Calculated properties

Task: estimate the PBE result for Cs2Ga2Se5 (space group C2/c).
Answer: density 4.09 g/cm³, energy above competing phases -5 meV/atom and cohesive energy 3.09 eV/atom